freestanding (101)-oriented Hf0.5Zr0.5O2 thin film 4 cation layers thick, cut from the ferroelectric orthorhombic Pca2_1 phase, polar axis [001], Hf planes alternating with Zr planes, 1×2 cell, 1 × (O²⁻ adsorbed on the + face, O²⁻ removed from the − face) per 74 Å² cell | r²SCAN+rVV10 (remark: not checked against measurements; it may have no barrier to the lower form; only metastable) | change from the bulk in the spacing between cation layers 1 and 2 (counted from the polarization's positive face) -9.9 % | change from the bulk in the spacing between cation layers 2 and 3 (counted from the polarization's positive face) 3.6 % | change from the bulk in the spacing between cation layers 3 and 4 (counted from the polarization's positive face) -7.3 %
freestanding (011)-oriented ZrO2 thin film 8 cation layers thick, cut from the ferroelectric orthorhombic Pca2_1 phase, polar axis ∥ c, 1×2 cell (76 Å²), F⁻ added on the (+) face and O→F substitution on the (−) face, 1 each per cell | r²SCAN+rVV10 (remark: not checked against measurements; it may have no barrier to the lower form; only metastable) | change from the bulk in the spacing between cation layers 1 and 2 (counted from the polarization's positive face) -27.6 % | change from the bulk in the spacing between cation layers 2 and 3 (counted from the polarization's positive face) 20.0 % | change from the bulk in the spacing between cation layers 3 and 4 (counted from the polarization's positive face) -8.7 % | change from the bulk in the spacing between cation layers 4 and 5 (counted from the polarization's positive face) 7.3 % | change from the bulk in the spacing between cation layers 5 and 6 (counted from the polarization's positive face) -3.7 %